Calculated properties

DD-PBE0 on HSE06 geometries gives a substitutional B impurity at the Ga site paired with a substitutional Fe impurity at the Ga site (B_Ga–Fe_Ga) in alpha-gallium nitride (charge -1, spin 2, about C1 symmetry, nucleus: Fe with 4 N at 2.04 to 2.08 Å, part of the defect and with the most spin) (remark: transition-metal guests' couplings missed their lab check; the orbital term is left out, and may be large) an A_iso(⁵⁷Fe) of -13.9 MHz and a ⁵⁷Fe dipolar hyperfine parameter A_dip (A∥ = A_iso + 2A_dip) of -5.34 MHz.
PBEsol on HSE06 geometries predicts that a substitutional Fe impurity at the Si site (Fe_Si) in zincblende Si0.5Ge0.5 (an ordered alloy, charge -1, spin 5/2, about Td symmetry, nucleus: Fe with 4 Ge at 2.43 Å, part of the defect and with the most spin) (remark: transition-metal guests' couplings missed their lab check; the ground state is unsure; the orbital term is left out, and may be large) has an A_iso(⁵⁷Fe) of -3.11 MHz and a ⁵⁷Fe dipolar hyperfine parameter A_dip (A∥ = A_iso + 2A_dip) of 0.00 MHz.